Crystal, Case, Method, Remark, Quadrupole coupling C_Q of ¹⁷O [MHz], Field-gradient asymmetry η
amorphous InGaZnO4, "O atom (neighbours Ga at 1.86 Å (which has 5 O), Ga at 1.88 Å (4 O), In at 2.31 Å (4 O), In at 2.42 Å (6 O); 3.77 Å from the defect) at an O vacancy (charge 0; the missing O was bonded to 3 In and 1 Zn; nearest metals In at 1.7 Å, Zn at 1.7 Å, In at 2.3 Å, In at 2.6 Å and Ga at 3.6 Å)", HSE06 on r2SCAN geometries, such values missed their lab check; a learned potential made the glass, -1.60, 0.74